Calculated properties

| compound | space group | case | functional | remark | result |
|---|---|---|---|---|---|
| trigonal In<sub>6</sub>Se<sub>5</sub>S | No. 156 | Zn<sub>In</sub> defect (site 2 of 6), 1 out of 18 | LDA | doubtful: it includes the strain energy of another functional's geometry | ΔE<sub>sub</sub> 0.68 eV |
| trigonal Fe<sub>2</sub>Al | No. 164 | - | v2-sregTM | - | total magnetic moment per atom 1.44 Bohr magnetons per atom |
| monoclinic Ca<sub>3</sub>IrNi<sub>6</sub>B<sub>2</sub> | No. 12 | C<sub>B</sub> defect, 1 out of 6 | r²SCAN | - | ΔE<sub>sub</sub> 0.76 eV |
| hexagonal CeNiZn(10-10) surface | No. 189 | slab thickness = 11.9 Å | GGA-PBEsol | - | density of states N(E) averaged over approximately E<sub>F</sub> ± 0.2 eV 2.031 states/eV per atom; spin polarisation near the Fermi level 36.68 %; maximum local spin moment 0.729 μB |